DFT results

1. SrTcO₃ in Pnma, transition: Néel: r²SCAN linear response linear-response MFA antiferromagnetic transition temperature T_N 1064 K, Weiss temperature from linear-response exchange parameters -942 K, energy width of the spin-wave dispersion from a linear-response (LR) calculation 218 meV, spin-wave speed c from linear-response exchange parameters 77.8 km s⁻¹
2. Sm₂CuO₄ in Cmce: derived from the RPA on the spins' coupling (on r²SCAN+U's orbitals) RPA energy of the ferromagnetic state relative to the most stable antiparallel order 215 meV per magnetic atom
3. WMnB in Pnma: r²SCAN density 12.99 g/cm³, formation energy ΔEcp relative to the most competing phases 4 meV per atom, cohesive energy (E_coh) 6.15 eV atom⁻¹, DOS at the Fermi level 0.30 per eV per atom
4. Li₃Mn₈O₁₆ in Pm: r²SCAN+U G 62 GPa, Young's modulus (Y) 161 GPa